formula & case & method & remark & result \\
\hline
V_O with added N near the a-Al2O3/a-InGa3Zn2O8 interface & 0.8 Å into the amorphous InGa3Zn2O8 from interface 2 & TASK & one site in one model; a metastable level in HSE06; the glass itself may hold the carrier; includes a wider rearrangement of the stack; the same calculation in HSE06 missed its lab check & +3/+2 trap level above the valence band edge of amorphous InGa3Zn2O8 0.38 eV; +2/+1 trap level above the valence band edge of amorphous InGa3Zn2O8 0.19 eV \\
hydrogen interstitial near the heterointerface of an amorphous HfO2 film on amorphous InGa3Zn2O8 & 0.9 Å into the amorphous InGa3Zn2O8 from interface 2, bonded to 1 O at charge +1, bonded to 1 Hf + 2 Zn at charge -1 & TASK & one site in one model; one charge is only metastable; the glass itself may hold the carrier; the same calculation in HSE06 missed its lab check & +1/-1 trap level above the valence band edge of amorphous InGa3Zn2O8 2.83 eV \\